First-principles data

When the reaction C2F3O2* → C2F3O* + O* at a full inhibitor layer of CF3COOH (bound by CF3COOH → C2O2F3* + ½ H2; 6.1 per nm²) on bare Cu(111) (1.48 nm² cell) is calculated with rev-vdW-DF2//r2SCAN+rVV10 (remark: r2SCAN+rVV10 missed its lab check on layers' densities and losses; other bonds change too; the products may lie far above their lowest places), the reaction energy to the adsorbed products is 1.94 eV. When surface decomposition of SiClF2* to SiClF* + F* on the Si termination of CoSi2(111) is calculated with RPBE//rev-vdW-DF2 (remark: not checked against measurements), the reaction energy for separately adsorbed reactants and products is 0.40 eV.